Simulation summary

- AlIr₆Zr in P4/mmm, #123, uniaxial strain ∥ [001]: -1%: r2SCAN meta-GGA D(E) averaged from about 0.2 eV below to about 0.2 eV above EF 0.780 states/eV per atom, energy relative to the unstrained structure 1.012 meV per atom, σ (uniaxial, tension positive) -2.246 GPa
- NaCl-type lanthanum monosulfide: WC D(E) averaged from about 0.2 eV below to about 0.2 eV above EF 0.556 states/eV per atom, average electron speed at the Fermi level 7.113 10⁵ m/s, G_VRH 42.75 GPa, E_Hill 110.8 GPa, single-crystal elastic constant C11 221.2 GPa, single-crystal elastic constant C12 25.38 GPa
- Hf₃SSeTe₄ in P3m1, #156, at 2 GPa: MN15-L D(E) averaged from about 0.2 eV below to about 0.2 eV above EF 0.185 states/eV per atom
- Ba₄NiPt in C2/m, #12: HSE06 hybrid DFT D(E) averaged from about 0.2 eV below to about 0.2 eV above EF 0.463 states/eV per atom
- Ga₅RuU in P4/mmm, #123: GGA-PBEsol (remark: not the ground state) D(E) averaged from about 0.2 eV below to about 0.2 eV above EF 0.852 states/eV per atom, spin polarisation of the electronic states near the Fermi level 3.69 %, largest atomic spin magnetic moment 1.282 μ_B
- CuNi in P3m1, #156, at 8 GPa: DFT-LDA D(E) averaged from about 0.2 eV below to about 0.2 eV above EF 1.111 states/eV per atom, average electron speed at the Fermi level 2.515 10⁵ m/s, spin polarisation of the electronic states near the Fermi level -52.75 %, largest atomic spin magnetic moment 0.365 μ_B
- Al₃CuPt₄ in P2/m, #10: SG4 D(E) averaged from about 0.2 eV below to about 0.2 eV above EF 0.312 states/eV per atom
- Ge₂In₄La₂Rh in I4/mmm, #139, lattice parameters set to La₂RhAl₄Ge₂ values: HSE06 hybrid DFT D(E) averaged from about 0.2 eV below to about 0.2 eV above EF 0.286 states/eV per atom
- Cu₃Ni₂ in Immm, #71, under biaxial strain of +2% in the (100) plane, other dimensions fixed: GGA-PBEsol D(E) averaged from about 0.2 eV below to about 0.2 eV above EF 1.013 states/eV per atom, largest atomic spin magnetic moment 0.155 μ_B, energy relative to the unstrained structure 11.51 meV per atom, half-trace of the in-plane stress tensor (compression negative) 7.971 GPa
- AlCoCu in I4mm, #107: LAK D(E) averaged from about 0.2 eV below to about 0.2 eV above EF 0.439 states/eV per atom, average electron speed at the Fermi level 4.350 10⁵ m/s
- Sr5Ag in P4/mmm, +2% biaxial strain in the (100) plane, other dimensions held: TM D(E) averaged from about 0.2 eV below to about 0.2 eV above EF 1.239 states/eV per atom
- AuS₃Ta in Cmcm, #63, at 12 GPa: OFR2 D(E) averaged from about 0.2 eV below to about 0.2 eV above EF 0.051 states/eV per atom
- Ag₅Cu₃ in P2/m, #10, under biaxial strain of +1.6% in the (001) plane, other dimensions fixed: r2SCAN+SOC D(E) averaged from about 0.2 eV below to about 0.2 eV above EF 0.306 states/eV per atom
- AgBiCu in I4/mmm, #139, uniaxial strain ∥ [100]: -2.4%: r2SCAN meta-GGA D(E) averaged from about 0.2 eV below to about 0.2 eV above EF 0.393 states/eV per atom, energy relative to the unstrained structure 3.056 meV per atom, σ (uniaxial, tension positive) -1.855 GPa
- In₂IrMg₄Ni in P6̄m2, #187: optB88-vdW D(E) averaged from about 0.2 eV below to about 0.2 eV above EF 0.549 states/eV per atom
- AlCuGaY in Cmc2₁, #36: HSE06 hybrid DFT D(E) averaged from about 0.2 eV below to about 0.2 eV above EF 0.345 states/eV per atom, G_VRH 57.41 GPa, E_Hill 140.9 GPa, Poisson's ratio from the Hill-averaged bulk and shear moduli 0.227, polycrystalline P-wave velocity 5.317 km s⁻¹, speed of sound (shear waves, polycrystal) 3.159 km s⁻¹
- In₃IrPdTi₃ in P6̄, #174: DFT-LDA D(E) averaged from about 0.2 eV below to about 0.2 eV above EF 0.802 states/eV per atom
- MoNiRuW in Pmm2, #25, uniaxial strain ∥ [010]: +0.8%: AM05 D(E) averaged from about 0.2 eV below to about 0.2 eV above EF 0.950 states/eV per atom, average electron speed at the Fermi level 3.500 10⁵ m/s, energy relative to the unstrained structure 1.057 meV per atom, σ (uniaxial, tension positive) 3.085 GPa
- AuGa₃Zr₂ in R3̄m, #166, +2.4% (112̄0) biaxial strain: HSE06 hybrid DFT D(E) averaged from about 0.2 eV below to about 0.2 eV above EF 0.335 states/eV per atom
- Hf₃Sb₄ in I4/mmm, #139: vdW-DF3-opt1 D(E) averaged from about 0.2 eV below to about 0.2 eV above EF 0.522 states/eV per atom
- RhRuTi₆ in I4/mmm, #139: r2SCAN+SOC D(E) averaged from about 0.2 eV below to about 0.2 eV above EF 1.169 states/eV per atom
- AgInGa5 in P4/mmm: DFT-LDA D(E) averaged from about 0.2 eV below to about 0.2 eV above EF 0.394 states/eV per atom
- 1T-hafnium ditelluride: HSE06+D3(BJ) D(E) averaged from about 0.2 eV below to about 0.2 eV above EF 0.084 states/eV per atom
- Mn₄SSe₂Te in I4̄2m, #121, lattice parameters set to Zn₄Se₂STe values: r2SCAN meta-GGA D(E) averaged from about 0.2 eV below to about 0.2 eV above EF 0.180 states/eV per atom, spin polarisation of the electronic states near the Fermi level -56.30 %, largest atomic spin magnetic moment 4.419 μ_B